Simulation summary

CH3CH(CH3)OH* → CH3C(CH3)OH* + H* on Mo(110) precovered with 10.7 F/nm² (simulation cell of 1.12 nm² in the surface plane) was studied in harmonic transition-state theory on optB88-vdW//rev-vdW-DF2 (remark: the same calculation in rev-vdW-DF2 missed its lab check on clean surfaces' barriers; the layer has a lower arrangement that the search missed; the barrier may be too high, as the path starts above the reactants' lowest state; the barrier may be too low, as DFT didn't follow the whole path; any barrier to entering the layer is left out; may be too fast, as any rise to the separated fragments isn't counted), where its log10 of the reaction probability per collision from the gas (300 °C, if the layer doesn't block it) equals -3.8.
2D Sn2SSe (SnS prototype), top Sn+S, bottom Sn+Se (in a form with the cell's two metals shifted opposite ways, on the polar form's lattice) was studied in DFT (r2SCAN) (remark: not checked against measurements), where its energy relative to the polar form equals 93.56 meV per 4-atom cell.